Calculated properties

zinc-blende Ge0.5Si0.5 (space group F-43m), Er dopant on a Ge site, ordered model, charge +1, Er relaxed off the site / DFT (r2SCAN) (remark: sensitive to a small gap between the defect's levels) / on-site force constant of Er along the softest direction 4.7 eV/Å² / on-site force constant of Er along the intermediate principal axis 7.3 eV/Å² / on-site force constant of Er along the stiffest direction 14.3 eV/Å²